formula & symmetry & system & method & result \\
\hline
Bi3 Pd1 Pt3 Sb5 & P1, triclinic & - & DFT-PBE & DOS within ~0.4 eV of E$_F$ 0.335 states/eV per atom; alloy formation enthalpy from the R-3 parent compounds Pt$_3$PdBi$_8$ and Pt$_3$PdSb$_8$ 9.325 meV per atom \\
ThWB4 & Cmmm & Fe substituting for W, 1 in 4 & DFT-PBEsol & DOS within ~0.4 eV of E$_F$ 0.355 states/eV per atom; near-E$_F$ spin polarization 4.53 %; total spin moment m$_s$ of the cell 2.495 μ_B; maximum local spin moment 1.783 μ_B \\
BaSrAl7Ge & P4mm & - & DFT-PBE & DOS within ~0.4 eV of E$_F$ 0.342 states/eV per atom \\
Ge2 Pb1 Sn1 & Pm, monoclinic & - & DFT-PBEsol & DOS within ~0.4 eV of E$_F$ 0.228 states/eV per atom; max. Γ phonon freq. (computed cell) 242.7 cm⁻¹ \\
Ge2PbC3 & P3m1 & - & LAK & DOS within ~0.4 eV of E$_F$ 0.129 states/eV per atom \\
C8 Ta7 Zr1 & P2/m, monoclinic & nitrogen on the carbon site (site 1 of 4), 6.25% N doping & DFT (r2SCAN) & DOS within ~0.4 eV of E$_F$ 0.284 states/eV per atom \\
C40 vanadium disilicide & - & - & DFT (r2SCAN) & DOS within ~0.4 eV of E$_F$ 0.438 states/eV per atom \\
C2 Co2 La1 & I4/mmm, tetragonal & neutral missing carbon atom, 25-atom simulation cell & DFT (r2SCAN) & DOS within ~0.4 eV of E$_F$ 0.439 states/eV per atom \\
Ga1 Hg2 Pb2 Pt1 & R-3m, rhombohedral & neutral missing platinum atom, 24-atom simulation cell & DFT (r2SCAN) & DOS within ~0.4 eV of E$_F$ 0.398 states/eV per atom \\
ZrTiN2 & P3m1 & Nb substituting for Zr, 1 in 9 & DFT-PBEsol & DOS within ~0.4 eV of E$_F$ 0.315 states/eV per atom \\
C1 N1 Zr2 & P4/mmm, tetragonal & chlorine on the carbon site, 1 out of 8 & DFT (r2SCAN) & DOS within ~0.4 eV of E$_F$ 0.287 states/eV per atom \\
C2 Hf2 N3 Ti3 & I4/mmm, tetragonal & - & SCAN & DOS within ~0.4 eV of E$_F$ 0.332 states/eV per atom \\